Crystal, Case, Functional, Remark, Al 2p core-level binding energy shift from the defect-free crystal [eV]
sapphire (Al₂O₃), "P atom occupying an O lattice site (P_O), charge +1, atom: Al with 5 O at 1.74 to 2.28 Å and 1 P at 2.20 Å, 2.2 Å from the defect", HSE06 ΔSCF on r2SCAN geometries, "such values missed their lab check, which had only other elements", 0.17